InBa₅ (space group P4/mmm) | optPBE-vdW | formation energy -0.1 eV per atom
MgBeGe₂As₄ (space group I-42m) | PET-MAD-S 1.6 (machine-learned potential) | formation energy -0.2 eV per atom
Sc₂CS (space group R-3m) | r2SCAN-L | formation energy -1.5 eV per atom
RhTa (space group Pnma) | r2SCAN | formation energy -0.5 eV per atom
Bi₈Al₃Ga₅ (space group Amm2) | PBEsol | formation energy 0.1 eV per atom
InFe₂Si (space group P4/mmm), spins ferromagnetic | TM | formation energy -0.1 eV per atom
Au₆MnTi (space group C2/m) | LDA (remark: doubtful: it includes the strain energy of another functional's geometry) | formation energy -0.1 eV per atom
PdCoTi₂ (space group P4/mmm) | PBEsol | formation energy -0.5 eV per atom
Mn₂Ni₃Co₅ (space group Amm2) | PBEsol | formation energy 0.0 eV per atom
CdTa2Mo (space group P4/mmm) | PBEsol | formation energy 0.1 eV per atom
Ti₂HfLuN₄ (space group P2/m) | PET-OMat-S (machine-learned potential) | formation energy -1.8 eV per atom
LiIBr₂ (space group P6₃/mmc) | PET-MAD-S 1.6+D3(BJ) (machine-learned potential) | formation energy -1.1 eV per atom
Pb2Cd6S7Se (space group P3m1) | SevenNet-0 (machine-learned potential) | formation energy -0.6 eV per atom
Si₄CSn₃ (space group Pmm2) | TM (remark: doubtful: it includes the strain energy of another functional's geometry) | formation energy 0.3 eV per atom
PtIrBa₂O₆ (space group Fm-3m) | r2SCAN | formation energy -1.6 eV per atom
PbPdBr₆ (space group R-3m) | rev-vdW-DF2 | formation energy -0.7 eV per atom